Computed values

crystal; case; method; remark; ΔEB(Zn 2p3/2) relative to the substrate line [eV]
(0001)-oriented wurtzite-phase ZnO, surface-hydroxylated to 5.6 bridging OH groups/nm²; "surface Zn atom (bonded to 3 O, and to N of the adsorbate; 1.2 Å below the adsorbate-free surface's top heavy atom; one of 2 alike) beside the adsorbed product of the step O-H* + Hf(NMe2)4 → O-Hf(NMe2)3* + HNMe2, coverage 0.92 per nm²"; PBEsol ΔSCF on r²SCAN+rVV10 geometries; "its lab check passed, but had no case like this; the slab has an unscreened polarization field; the slab's own field lowers the top's lines by roughly 0.2 eV against the substrate's; the product may have lower forms"; 0.03